DFT results

La2NiAlO6 (space group C2/m) by r2SCAN+U -> cell volume per atom 11.2 A^3/atom
Ca4P6N12S (space group I-43m) by DFT (r2SCAN) -> cell volume per atom 14.1 A^3/atom